Compound & Symmetry & Case & Functional & Calculated band gap [eV] & experiment \\
\hline
alpha-BeCl2 & Ibam & +3.6% biaxial strain in the (001) plane, other dimensions held & HSE03 & 7.64 & - \\
MoW$_3$S$_2$Se$_6$ & - & 2D form, isotropic in-plane strain of +2% & HSE06@PBE & 1.91 & - \\
TiO2 & Pnma & +1.5% shear strain between [100] and [001] & GGA-PBE & 3.14 & unstrained TiO2 (phase not stated): band gap 3.03 eV (300 K) \\
Cs2HgF4 & I4/mmm & - & DFT-LDA & 1.93 & - \\